Compound & Space group & Method & Raman shift of the strongest line [1/cm] & Area fraction of the most intense Raman line in per cent & Raman efficiency dS/dΩ of the most intense line [×10⁻⁹ per cm per sr] & Raman scattering efficiency dS/dΩ summed over all modes [×10⁻⁹ per cm per sr] & Average electronic contribution to the dielectric constant \\
\hline
Ag₂S₄SiZn & Pc & r2SCAN & 398 & 23 & 400 & 1700 & 5.81 \\
B₂Ba₃S₆ & C2/c & r²SCAN+rVV10 and r²SCAN & 444 & 16 & 110 & 700 & 4.19 \\